Cs₂PbGeI₂Br₄ [I4/mmm, no. 139]; PBE+D3(BJ) (remark: doubtful: it includes the strain energy of another functional's geometry); energy of mixing from Cs2PbGeI6 and Cs2PbGeBr6 in the Fm-3m structure: 6.332 meV/atom